{"formula": "Au3In4Sn2", "sg": "I-4m2", "case": "(100) surface, 9.3 Å film", "xc": "vdW-DF", "E_vac − E_F [eV]": 4.13}
{"formula": "trigonal Al1 W2 (11-20)", "sg": "P-3m1", "case": "thickness t = 13.3 Å", "xc": "r2SCAN meta-GGA", "E_vac − E_F [eV]": 4.91}
{"formula": "trigonal Cu1 In1 Pd2 (11-20)", "sg": "P3m1", "case": "thickness t = 7.3 Å", "xc": "HSE06 hybrid DFT", "E_vac − E_F [eV]": 4.32}
{"formula": "monoclinic wolframite-type CuWO4 (0 0 1)", "case": "thickness t = 10.0 Å", "xc": "AM05", "remark": "not the ground state; doubtful", "E_vac − E_F [eV]": 7.15}
{"formula": "rhombohedral Al4 Ge2 Ni1 Y1 (11-20)", "sg": "R-3m", "case": "thickness t = 4.1 Å", "xc": "DFT (PBEsol)", "E_vac − E_F [eV]": 4.06}
{"formula": "hexagonal Ag2 Ba1 (11-20)", "sg": "P6/mmm", "case": "thickness t = 14.4 Å", "xc": "DFT-LDA", "E_vac − E_F [eV]": 3.29}
{"formula": "tetragonal In4 Sb1 Te3 (1 0 0)", "sg": "I4/mmm", "case": "thickness t = 9.2 Å", "xc": "DFT (PBEsol)", "remark": "doubtful", "E_vac − E_F [eV]": 4.34}
{"formula": "Pt2Au", "sg": "I4/mmm", "case": "(100) surface, 7.0 Å film", "xc": "r2SCAN meta-GGA", "E_vac − E_F [eV]": 4.97}
{"formula": "hexagonal Au1 In1 Sc1 (10-10)", "sg": "P-62m", "case": "thickness t = 11.0 Å", "xc": "DFT (PBEsol)", "E_vac − E_F [eV]": 4.51}
{"formula": "hexagonal Fe3 Ru1 Y2 (10-10)", "sg": "P6_3/mmc", "case": "thickness t = 13.1 Å", "xc": "r2SCAN meta-GGA", "remark": "doubtful", "E_vac − E_F [eV]": 2.93}
{"formula": "tetragonal Fe2 Ir1 Zr3 (1 1 0)", "sg": "P4/mmm", "case": "thickness t = 6.8 Å", "xc": "r2SCAN meta-GGA", "E_vac − E_F [eV]": 4.03}
{"formula": "orthorhombic Mo5 Nb6 Ru1 (0 0 1)", "sg": "Immm", "case": "thickness t = 13.5 Å", "xc": "DFT (PBEsol)", "E_vac − E_F [eV]": 4.56}
{"formula": "tetragonal Ag3 Cu7 (1 0 1)", "sg": "P4/mmm", "case": "thickness t = 11.2 Å", "xc": "DFT (PBEsol)", "E_vac − E_F [eV]": 4.46}
{"formula": "monoclinic Hf1 Se6 Ta1 Ti1", "sg": "Cm", "case": "ultrathin sheet, 2-layer slab", "xc": "r²SCAN+D3(BJ)+SOC", "E_vac − E_F [eV]": 5.10}
{"formula": "AuSnSb2", "sg": "Cmmm", "case": "(100) surface, 5.9 Å film", "xc": "HSE06 hybrid DFT", "E_vac − E_F [eV]": 3.56}
{"formula": "hexagonal Au2 In3 Pt1 Y3 (10-10)", "sg": "P-62m", "case": "thickness t = 13.3 Å", "xc": "vdW-DF3-opt1", "E_vac − E_F [eV]": 3.71}
{"formula": "ZrNiB4", "sg": "Cmmm", "case": "(010) surface, 9.1 Å film", "xc": "r2SCAN meta-GGA", "E_vac − E_F [eV]": 4.33}
{"formula": "Sc6MoAs2", "sg": "P-62m", "case": "(10-10) surface, 18.8 Å film", "xc": "r²SCAN+SOC", "E_vac − E_F [eV]": 2.80}
{"formula": "orthorhombic Cr1 W1 (0 0 1)", "sg": "Imma", "case": "thickness t = 17.0 Å", "xc": "DFT (PBEsol)", "E_vac − E_F [eV]": 4.91}
{"formula": "orthorhombic Al1 In2 Sb3 (1 0 0)", "sg": "Cmc2_1", "case": "thickness t = 8.9 Å", "xc": "DFT (PBEsol)", "E_vac − E_F [eV]": 4.53}
{"formula": "tetragonal Ba1 Pt2 Zn2 (1 0 0)", "sg": "I4/mmm", "case": "thickness t = 4.3 Å", "xc": "DFT (PBEsol)", "E_vac − E_F [eV]": 3.57}
{"formula": "tetragonal Ca1 Ni4 Si6 (0 0 1)", "sg": "I-42m", "case": "thickness t = 12.6 Å", "xc": "HSE06 hybrid DFT", "E_vac − E_F [eV]": 4.28}
{"formula": "Li", "case": "(0001)-oriented slab, approx. thickness 15 Å, Mg instead of the outermost Li", "xc": "r²SCAN+SOC", "E_vac − E_F [eV]": 3.98}
{"formula": "Rh4CoAl5", "sg": "P4/mmm", "case": "(110) surface, 8.3 Å film", "xc": "HSE06 hybrid DFT", "remark": "doubtful", "E_vac − E_F [eV]": 4.74}
{"formula": "Mg2Pt", "sg": "I4/mcm", "case": "(101) surface, 14.7 Å film", "xc": "HSE06 hybrid DFT", "E_vac − E_F [eV]": 3.81}
{"formula": "tetragonal Al1 Co1 Ta4 (1 1 0)", "sg": "P4/mcc", "case": "thickness t = 8.8 Å", "xc": "r2SCAN meta-GGA", "E_vac − E_F [eV]": 3.97}
{"formula": "trigonal Ir1 Pt2 (10-10)", "sg": "P-3m1", "case": "thickness t = 7.2 Å", "xc": "r2SCAN meta-GGA", "E_vac − E_F [eV]": 5.59}
{"formula": "ScRhCuSi2", "sg": "I-4m2", "case": "(100) surface, 5.7 Å film", "xc": "HISS", "E_vac − E_F [eV]": 4.47}
{"formula": "tetragonal Cd1 Pb4 S3 Se2 (1 0 0)", "sg": "I4mm", "case": "thickness t = 6.3 Å", "xc": "TPSS", "remark": "doubtful", "E_vac − E_F [eV]": 4.16}
{"formula": "BaCaAs2", "sg": "P-6m2", "case": "(11-20) surface, 7.1 Å film", "xc": "DFT-LDA", "remark": "doubtful", "E_vac − E_F [eV]": 2.87}
{"formula": "orthorhombic Mo1 Nb2 W2 (1 1 0)", "sg": "Fmm2", "case": "thickness t = 7.8 Å", "xc": "r²SCAN+SOC", "E_vac − E_F [eV]": 4.01}
{"formula": "trigonal C1 Hf2 N2 V1 (11-20)", "sg": "P3m1", "case": "thickness t = 6.3 Å", "xc": "r2SCAN meta-GGA", "E_vac − E_F [eV]": 3.43}